## orthorhombic Ag2ZnSnTe2S2 [Fmm2, #42], electrons in the conduction band
HSE06 + SOC results
maximum PF/τ at 300 K: 2.9 ×10¹⁰ W/(m K² s)
maximum PF/τ at 600 K: 11 ×10¹⁰ W/(m K² s)
maximum PF/τ at 900 K: 22 ×10¹⁰ W/(m K² s)

## monoclinic ZnH4C4O4 [C2/c, #15], hole carriers
r²SCAN + SOC results
remark: The holes are so heavy that they may hop rather than move in bands, which the calculation assumes
maximum PF/τ at 300 K: 8.6 ×10¹⁰ W/(m K² s)
maximum PF/τ at 600 K: 12 ×10¹⁰ W/(m K² s)
maximum PF/τ at 900 K: 13 ×10¹⁰ W/(m K² s)

## K2Sn(NH2)6 [R-3], holes
HSE06 + SOC results
remark: The holes are so heavy that they may hop rather than move in bands, which the calculation assumes
maximum PF/τ at 300 K: 12 ×10¹⁰ W/(m K² s)
maximum PF/τ at 600 K: 10 ×10¹⁰ W/(m K² s)
maximum PF/τ at 900 K: 8.5 ×10¹⁰ W/(m K² s)

## orthorhombic CdBeS2 [Pmc21, #26], electrons in the conduction band
r²SCAN + SOC results
maximum PF/τ at 300 K: 2.1 ×10¹⁰ W/(m K² s)
maximum PF/τ at 600 K: 5.6 ×10¹⁰ W/(m K² s)
maximum PF/τ at 900 K: 10 ×10¹⁰ W/(m K² s)

## TaSbO4 [Pnna], holes
HSE06 + SOC results
maximum PF/τ at 300 K: 13 ×10¹⁰ W/(m K² s)
maximum PF/τ at 600 K: 27 ×10¹⁰ W/(m K² s)
maximum PF/τ at 900 K: 37 ×10¹⁰ W/(m K² s)

## hexagonal La3AgGeS7 [P63, #173], electrons in the conduction band
HSE06 + SOC results
maximum PF/τ at 300 K: 7.1 ×10¹⁰ W/(m K² s)
maximum PF/τ at 600 K: 13 ×10¹⁰ W/(m K² s)
maximum PF/τ at 900 K: 17 ×10¹⁰ W/(m K² s)

## Bi3AlO6 [Cmc21], electrons
r²SCAN + SOC results
maximum PF/τ at 300 K: 9.5 ×10¹⁰ W/(m K² s)
maximum PF/τ at 600 K: 15 ×10¹⁰ W/(m K² s)
maximum PF/τ at 900 K: 19 ×10¹⁰ W/(m K² s)

## orthorhombic BaYAuSe3 [Cmcm, #63], hole carriers
HSE06 + SOC results
maximum power factor divided by relaxation time at 300 K with a Seebeck coefficient magnitude of at least 100 μV/K: 3.1 ×10¹⁰ W/(m K² s)
maximum power factor divided by relaxation time at 600 K with a Seebeck coefficient magnitude of at least 100 μV/K: 14 ×10¹⁰ W/(m K² s)

## HPC-Bi2O3, electrons in the conduction band
r²SCAN + SOC results
maximum power factor divided by relaxation time at 300 K with a Seebeck coefficient magnitude of at least 100 μV/K: 5.7 ×10¹⁰ W/(m K² s)

## monoclinic Na3BS3 [C2/c, #15], electrons in the conduction band
r²SCAN + SOC results
maximum PF/τ at 300 K: 15 ×10¹⁰ W/(m K² s)
maximum PF/τ at 600 K: 28 ×10¹⁰ W/(m K² s)
maximum PF/τ at 900 K: 34 ×10¹⁰ W/(m K² s)

## monoclinic ordered KTe0.5S1.5 [P21/c, #14], electrons in the conduction band
r²SCAN + SOC results
maximum PF/τ at 300 K: 16 ×10¹⁰ W/(m K² s)
maximum PF/τ at 600 K: 22 ×10¹⁰ W/(m K² s)
maximum PF/τ at 900 K: 25 ×10¹⁰ W/(m K² s)

## triclinic C12H12CdCl2N2O2 [P-1, #2], hole carriers
r²SCAN + SOC results
maximum PF/τ at 300 K: 6.0 ×10¹⁰ W/(m K² s)
maximum PF/τ at 600 K: 7.8 ×10¹⁰ W/(m K² s)
maximum PF/τ at 900 K: 8.2 ×10¹⁰ W/(m K² s)